Within r2SCAN+rVV10, one Co atom on free-standing pristine monolayer h-BN, at 2% biaxial tension (remark: this method missed its lab check) is found to have an adsorption energy at the most stable site, relative to the isolated atom (positive = bound) of 0.83 eV, a ΔETS for atom permeation, referenced to the gas-phase atom of 4.32 eV, a most favourable site energy per Co atom relative to bulk Co of 4.06 eV and a transition-state energy for passing through the sheet, relative to bulk Co of 9.21 eV.
Within r2SCAN+rVV10//rev-vdW-DF2, the reaction CCHCHCHC* → CHCHCHC* + C* on Al-terminated θ-CuAl2(001) (remark: not checked against measurements) is found to have a ΔE_rxn (species adsorbed separately) of 0.66 eV.
The reaction GeH3C4H9(g) → GeH2C4H9* + H* (dissociative adsorption) at two bonded surface atoms (bare Ge and bare Ge) on hydrogen-passivated germanium (110) surface outside the reaction site (A = 1.36 nm² per surface cell) was studied in r2SCAN+rVV10 (remark: this method missed its lab check on barriers), where its forward reaction barrier from the adsorbed state equals 0.69 eV, its relative energy of the transition state (zero = separated reactants) equals 0.10 eV, its backward reaction barrier equals 2.01 eV and its effective energy barrier (largest climb from any state to any later state on the path) equals 0.69 eV.
Within DFT (LDA), an antiparallel bilayer of WSe2 in AbA BaB stacking (sites lettered from the bottom, anions in capitals) (remark: not checked against measurements) is found to have a van der Waals gap (distance between facing atomic planes) of 3.064 Å, a rigid-layer shear mode frequency of 17.8 1/cm and a wavenumber of the rigid-layer breathing mode of 27.7 1/cm.
the loss of one O atom from adsorbed CHCO to the Ni(111) surface, leaving CHC* and O* was studied in harmonic transition-state theory on RPBE//rev-vdW-DF2, where its log10 of the forward rate constant in s⁻¹ at 200 °C equals -7.1, its log10 of the forward rate constant in s⁻¹ at 300 °C equals -3.7, its log10 of the forward rate constant in s⁻¹ at 400 °C equals -1.3 and its log10(k_rev/s⁻¹) at 300 °C, per site at unit coverages equals -2.3.
Sn-substituted GaN (P63mc, Ga-site dopant fraction 6.25%, dopant concentration 2.7×10²¹ cm⁻³) (neutral dopants in a periodic supercell, undoped r2SCAN lattice parameters) was studied in DFT-r2SCAN (remark: the same calculation in HSE06 missed its lab check), where its relative change in optical effective mass due to spin-orbit coupling for the undoped host with rigid bands at the same electron density equals 0.0 %.
Within r2SCAN+rVV10 + harmonic transition-state theory, an O vacancy near the interface of amorphous SiO2 on monolayer MoS2 (2.5 Å into the amorphous SiO2 from interface 1, total charge 0, reaction: Si-Si + H2O → Si-OH + H-Si) (remark: one path at one site in one model; the reactants have a lower arrangement; only H's modes are counted; no tunnelling; not checked against measurements) is found to have a factor by which the forward reaction is faster with hydrogen than with deuterium at 125 °C of 3.6 and a factor by which the forward reaction is faster with hydrogen than with deuterium at 400 °C of 2.4.
an isolated pair of neutral Mg and Zn atoms (lowest electronic state found, the interaction energy over the bare nuclei's repulsion) was studied in scalar-relativistic r2SCAN (remark: not checked against measurements), where its screening function at an interatomic distance of 1.8 Å equals 0.00139, its screening function at an interatomic distance of 2 Å equals 0.000813, its screening function at an interatomic distance of 2.2 Å equals 0.000440, its screening function at an interatomic distance of 2.4 Å equals 0.000210, its screening function at an interatomic distance of 2.6 Å equals 7.32e-05 and its screening function at an interatomic distance of 2.8 Å equals -2.45e-06.
A surface Ru atom (bonded to 9 Ru, and to F of the adsorbate; 1.2 Å below the adsorbate-free surface's top heavy atom; one of 3 alike) beside reacted ClF3 (split into Cl (on Ru) and 3 × F (on Ru)) on O(2×2)/Ru(0001) surface with hcp-site O at 1/4 ML coverage (areal coverage of 0.99 per square nanometer) was studied in PBEsol ΔSCF on r2SCAN+rVV10 geometries (remark: its lab check passed, but had no case like this; other products may be lower), where its Ru 3d5/2 binding energy (referenced to the Fermi level, calibrated to one measured line) equals 280.07 eV and its Ru 3d5/2 binding energy shift relative to the substrate peak equals 0.07 eV.
Within DFT-r2SCAN, Al on Ti's site in amorphous TiN (mean over sites) (remark: not checked against measurements; a learned potential made the glass; some hops differ from the host atom's; some hops don't start from their lowest state; sites were chosen for an easy hop of the host's atom) is found to have a binding energy with an adjacent titanium vacancy, positive when binding is favorable of 0.21 eV and a vacancy-hop activation energy relative to Ti self-diffusion (migration barrier difference minus binding energy) of -1.00 eV.
Within DFT-r2SCAN, an O atom (bonded to 3 In; to 3 In and 1 Zn without the defect; 2.02 Å from the defect) at an O vacancy (charge +2; the missing O was bonded to 2 In and 2 Zn; nearest metals In at 2.0 Å, Zn at 2.4 Å, In at 2.5 Å, Zn at 3.2 Å and Zn at 3.3 Å) in amorphous InGaZnO_x (In/Ga/Zn molar ratio 1/1/2) (remark: such values missed their lab check; a learned potential made the glass; includes a lasting rearrangement of the glass) is found to have a C_Q(¹⁷O) of 5.86 MHz and a quadrupole asymmetry parameter η of 0.77.
The reaction O-H* + MoOF4 → O-MoF4(OH)* on amorphous HfO2 surface bearing 6.7 OH groups per nm² (A = 1.19 nm² per cell) was studied in r2SCAN+rVV10 (remark: one patch of a glass that a learned potential made; other bonds change too), where its r(H–O) for the bond formed, product structure equals 0.97 Å and its r(Mo–O) for the bond formed, product structure equals 1.74 Å.
Within optB88-vdW//r2SCAN+rVV10, the reaction O-H* + Mo(MeCp)(CO)2(NO) → O-Mo(CO)2(NO)* + MeCpH (Mo(MeCp)(CO)2(NO) = dicarbonyl(methylcyclopentadienyl)(nitrosyl)molybdenum) at a full inhibitor layer of bis(dimethylamino)dimethylsilane (bound by SiMe2(NMe2)2 + H* → SiC4H12N* + C2H7N; 1.8 per nm²) on amorphous Al2O3 surface bearing 7.2 OH groups per nm² (A = 1.11 nm² per cell) (remark: not checked against measurements; one patch of a glass that a learned potential made; the slab has a lower form) is found to have a ΔE_rxn (separated reactants → adsorbed products) of 1.22 eV and an energy of the separated products relative to the separated reactants of 0.77 eV.
Si–Si bond rupture in aqueous medium with H2F3⁻ as the etching species (silicon represented by the cluster Si(SiH3)2(OH)–SiH3) (3 additional explicit water molecules, 1 M etchant, associative mechanism) was studied in LC-ωPBE-D3(BJ)/SMD//B3LYP-D4 (remark: this method missed its lab check), where its activation free energy at 25 °C (largest rise from the reactants or any earlier minimum) equals 99.0 kJ mol⁻¹ and its log10 of the reaction rate per bond in 1/s from the Eyring equation at 25 °C with 1 M etchant equals -4.6.
Within DFT-r2SCAN, BaPt5 (P6/mmm, hexagonal) (r²SCAN geometry) is found to have an areal ballistic conductance for transport normal to the (0001) plane of 0.598 ×10¹⁵ S/m², an areal ballistic conductance for transport normal to the (10-10) plane of 0.435 ×10¹⁵ S/m², an areal ballistic conductance for transport normal to the (11-20) plane of 0.444 ×10¹⁵ S/m² and an areal ballistic conductance for transport normal to the (10-11) plane of 0.580 ×10¹⁵ S/m².
gaseous ZnH(SH)⁺ (doublet, cation of: hydrido(sulfanyl)zinc) was studied in ωB97X-D3(BJ), where its harmonic vibrational wavenumber (mode 1 of 6, in increasing order) equals 290 1/cm, its harmonic vibrational wavenumber (mode 2 of 6, in increasing order) equals 336 1/cm, its harmonic vibrational wavenumber (mode 3 of 6, in increasing order) equals 341 1/cm, its harmonic vibrational wavenumber (mode 4 of 6, in increasing order) equals 605 1/cm, its harmonic vibrational wavenumber (mode 5 of 6, in increasing order) equals 2057 1/cm and its harmonic vibrational wavenumber (mode 6 of 6, in increasing order) equals 2681 1/cm.
A vacancy of La in hexagonal La2O3 (P-3m1) (net spin 0 μB at charge -1 and 1 μB at charge -2, in a metastable form at charge -2) was studied in DFT-r2SCAN (remark: one charge is never the lowest (negative U); from an extrapolated curve; such values missed their lab check), where its relaxation energy in charge state -1, from the equilibrium geometry of charge state -2 equals 1.86 eV.
An O atom (bonded to 3 Ga at 1.85 to 1.89 Å) in amorphous Ga-Zn oxide (Ga:Zn = 2:1) (defect-free, quenched sample 2) was studied in LAK on r2SCAN geometries (remark: such values missed their lab check; a learned potential made the glass), where its C_Q(¹⁷O) equals 5.88 MHz.
An O atom (bonded to 2 In and 1 Ga; 3.18 Å from the defect) at an O vacancy holding one H (charge +1; as H on metal; the missing O was bonded to 4 In; nearest metals In at 2.1 Å, In at 2.2 Å, In at 2.3 Å, Ga at 3.3 Å and In at 3.6 Å) in amorphous indium-gallium oxide (1:2 In:Ga) was studied in DFT-r2SCAN (remark: not checked against measurements; a learned potential made the glass; without the cell's charged background, about 0.2 eV higher per unit of positive charge; with the core hole its sign may differ), where its initial-state O 1s binding energy relative to the average for oxygen in the defect-free film equals 0.27 eV and its defect-induced initial-state shift in the O 1s binding energy of the same atom equals 0.04 eV.
a free-standing (0001) film of 4 cation layers cut from wurtzite (P63mc) GaN (2×2 cell, with 1 × (N³⁻ added on the positive face and N³⁻ taken off on the negative face) per 35 Å² cell) was studied in r2SCAN+rVV10 (remark: not checked against measurements), where its projection of the mid-slab polar displacement onto its bulk direction, normalized by the bulk magnitude equals 96 %, its magnitude of the lateral cation–anion polar displacement at the film's mid-thickness equals 0.000 Å and its u_cation − u_anion at the slab center, projected on the normal pointing to the positive face equals 0.615 Å.
The band of the skeletal bend at CH bonded to two C and Ru (mixed with the antisymmetric Ru-C stretch of CH bonded to two C and Ru; one mode per cell) at the reacting site after the step O-H* + Ru(EtCp)(dmpd) → O-Ru(EtCp)* + Hdmpd (dmpd = 2,4-dimethylpentadienyl) on α-cristobalite SiO2(101) with a single-silanol density of 4.9 nm⁻² (in-plane cell area of 1.6 nm²) was studied in DFT-PBEsol (remark: not checked against measurements; the product may have lower forms), where its out-of-plane IR intensity per cell equals 3.0 km/mol.
the gas-phase dissociative electron attachment e⁻ + MoCp(allyl)(CO) → Mo(allyl)(CO) + Cp⁻ was studied in B2GP-PLYP-D3(BJ)//ωB97X-D3(BJ) (remark: not checked against measurements; a ground state's spin is unsure; spin-contaminated), where its reaction threshold energy from thermochemistry at 0 K equals 2.99 eV.
CNH2 on β-Mo2N(001) with both Mo and N atoms in the terminating layer was studied in optB88-vdW//rev-vdW-DF2 (remark: the same calculation in rev-vdW-DF2 missed its lab check), where its E_f [CH4(g)/NH3(g)/H2(g) reference] equals 0.45 eV.
Within HISS, an O vacancy with added N near the interface of amorphous Al2O3 on amorphous InGaZnO4 (2.4 Å into the amorphous InGaZnO4 from interface 1) (remark: one site in one model; a nearby site is lower; a lower state of another sort isn't counted; a lower structure may be missing; includes a wider rearrangement of the stack; its depth differs with its charge; not checked against measurements) is found to have a binding energy Eb referenced to an isolated N atom, positive for a bound state, for the Fermi level at the valence band maximum of amorphous InGaZnO4 of 4.84 eV and a N binding energy with EF at midgap of a-InGaZnO4 (free-atom reference, positive = bound) of 3.06 eV.
Within DFT-r2SCAN, ZnO:Hf (P6₃mc) with [Hf] = 5.9×10²⁰ cm⁻³ (1.39% of Zn sites) (periodic dopants in the neutral charge state, lattice vectors of the r2SCAN-relaxed undoped host, spin-orbit effects omitted) (remark: the same calculation in HSE06 missed its lab check) is found to have a calculated shift in band-gap energy when the undoped host is given as many electrons, balanced by a uniform positive background charge of -0.025 eV, an optical band gap widening (undoped host, same electron concentration, jellium background) of 1.335 eV, an optical mass m_opt with the donors replaced by host atoms and jellium at the same free-electron count of 0.469 m0 and a bare plasma energy of the jellium-doped host at the same electron density of 1.86 eV.
(dimethylamino)trimethylsilane adsorbed on O-terminated TiN(111) with 1 ML O on the sites of the next N layer and H on 1/3 of the O atoms (0.93 nm² surface unit cell, gas-phase pressure of 10 Pa) was studied in transition-state theory on r2SCAN+rVV10 (remark: not checked against measurements), where its base-10 logarithm of the equilibrium fractional coverage of the intact adsorbate at 250 °C, without reactions equals -3.0.
a single gas-phase pair of neutral V and Pd atoms (lowest state found, positive when the dipole vector (− to +) points toward Pd) was studied in scalar-relativistic r2SCAN, where its dipole moment with the atoms 0.6 Å apart equals -3.22 D, its dipole moment with the atoms 0.7 Å apart equals -2.48 D, its dipole moment with the atoms 0.8 Å apart equals -2.43 D, its dipole moment with the atoms 0.9 Å apart equals -2.67 D, its dipole moment with the atoms 1 Å apart equals -2.82 D and its dipole moment with the atoms 1.1 Å apart equals -2.96 D.
the BHI + H channel of gas-phase BH2I dissociation was studied in B2GP-PLYP-D3(BJ)//ωB97X-D3(BJ) (remark: not checked against measurements), where its bond dissociation energy at 0 K equals 4.34 eV.
The band of the wag of SiH2 bonded to two Si (one mode per cell) at the reacting site after the step Si2H6(g) → Si2H5* + H* (at an adatom and the nearest rest atom (bare Si and bare Si)) on clean Si(111)-2×2 with adatoms (in-plane cell area of 1.5 nm²) was studied in rev-vdW-DF2 (remark: the product may have lower forms), where its harmonic frequency ω equals 669 1/cm.
the gas-phase reaction CoCp(CO)(N2) → CoCp(N2) + CO was studied in a collision-limit estimate on ωB97M-V//PBE0-D3(BJ) (remark: not checked against measurements; unsure, as CCSD(T) disagrees; a ground state's spin is unsure), where its log10 of the upper limit to the high-pressure-limit rate constant (s⁻¹) at 200 °C equals 8.3, its log10 of the upper limit to the high-pressure-limit rate constant (s⁻¹) at 300 °C equals 10.1 and its log10 of the upper limit to the high-pressure-limit rate constant (s⁻¹) at 400 °C equals 11.4.
The Li(Zn)–Si(Ga) pair in IGZO (P2/m, monoclinic) (Ga and Zn ordered in rows, charge +1, spin 1/2, about C1 symmetry, nucleus: Ga with 4 O at 1.84 to 1.87 Å, 2.66 Å from the atom with the most spin) was studied in r2SCAN on HSE06 geometries, where its ⁶⁹Ga quadrupole coupling constant equals 8.32 MHz and its atomic spin population (Voronoi partitioning) equals -0.004 electrons.
the reaction BN(CH3)2* → N(CH3)2* + B* on Mo(111) was studied in r2SCAN+rVV10//rev-vdW-DF2 (remark: not checked against measurements), where its ΔE_rxn (species adsorbed separately) equals 0.11 eV.